With DFT (LDA), we obtain for a (101)-oriented slab of RhAuIn$_{4}$ (thickness ≈ 7 Å, indexed as {111} in the underlying cubic cell, Al substituted for the outermost In) (remark: doubtful) a density of states within about 0.2 eV of the Fermi level of 0.598 states/eV per atom.
With DFT-r2SCAN, we obtain for the (100) surface of NbSiSb (P4/nmm) (7.3 Å film) a density of states within about 0.2 eV of the Fermi level of 0.580 states/eV per atom.
With optB86b-vdW, we obtain for a FeSi$_{2}$(110) slab (P4/mmm) (thickness t = 5.7 Å) a density of states within about 0.2 eV of the Fermi level of 0.828 states/eV per atom.
With DFT-r2SCAN, we obtain for a NiAuSn$_{2}$(010) slab (Pmmn) (thickness t = 9.0 Å) a density of states within about 0.2 eV of the Fermi level of 0.503 states/eV per atom.
Calculations on Mg$_{4}$RhPd$_{2}$Au (R$\bar{3}$m) with rev-vdW-DF2 yield a density of states within about 0.2 eV of the Fermi level of 0.422 states/eV per atom.
With DFT-PBEsol, we obtain for a (11$\bar{2}$0)-oriented slab of ordered Hf$_{0.75}$Ti$_{0.25}$P (roughly 7 angstroms thick) a density of states within about 0.2 eV of the Fermi level of 0.603 states/eV per atom.
Calculations on a PdAu$_{2}$Sn$_{2}$Sb$_{2}$(110) slab (C2/m) (thickness t = 11.9 Å) with DFT-PBEsol yield a density of states within about 0.2 eV of the Fermi level of 0.384 states/eV per atom.
With rev-vdW-DF2, we obtain for a (11$\bar{2}$0)-oriented slab of TiAuAl (~11 Å thick, outermost Al replaced by Sn) a density of states within about 0.2 eV of the Fermi level of 0.852 states/eV per atom, a spin polarisation near the Fermi level of -3.58 % and a largest spin moment on one atom of 0.350 μB.
Calculations on a Cu$_{6}$Al(10$\bar{1}$1) slab (R$\bar{3}$m) (thickness t = 11.2 Å) with DFT-r2SCAN yield a density of states within about 0.2 eV of the Fermi level of 0.323 states/eV per atom.
Calculations on the (101) surface of CaLaCo4As4 (P4/mmm) (7.4 Å film) with DFT-PBEsol yield a density of states within about 0.2 eV of the Fermi level of 0.600 states/eV per atom and a largest spin moment on one atom of 0.000 μB.
Calculations on a (001)-oriented slab of Ca$_{3}$Mg$_{2}$In$_{2}$ (≈10-Å-thick layer, indices in the ordered crystal's lattice basis) with DFT-r2SCAN yield a density of states within about 0.2 eV of the Fermi level of 0.568 states/eV per atom.
Calculations on the (110) surface of BaAg2Sb2 (P4/nmm) (4.8 Å film) with DFT-r2SCAN yield a density of states within about 0.2 eV of the Fermi level of 0.414 states/eV per atom.